Computed values

- H2S on alpha-cristobalite SiO2(101) bearing 4.9 surface F per nm², undissociated, 0.61 molecules/nm²: CCSD(T)-corrected RPA+rSE//r2SCAN+rVV10 (remark: not checked against measurements) adsorption energy (negative if bound) -0.21 eV